Simulation summary

Compound; Case; Method; Remark; Atoms-in-molecules (AIM) charge of the reacting Mo atom at the transition state [e]; Atoms-in-molecules (AIM) charge of the reacting C atom at the transition state [e]; Atoms-in-molecules (AIM) charge of the reacting H atom at the transition state [e]
Mo(110) with a (2×1) array of threefold-coordinated O adatoms at a coverage of 0.5 ML; "reaction Hf(NMe2)4 → C8H23HfN4* + H* (by C-H scission, on the surface's metal atoms; Hf(NMe2)4 = tetrakis(dimethylamido)hafnium) at a full inhibitor layer of butanethiol (bound by BuSH → C4H9S* + ½ H2; 5.0 per nm²), less one molecule per cell,, 1.82 nm² cell"; r2SCAN+rVV10; "an unconfirmed saddle; the inhibitors move aside, over an unknown barrier; the reference layer relaxed to a lower form"; 0.71; 0.57; -0.33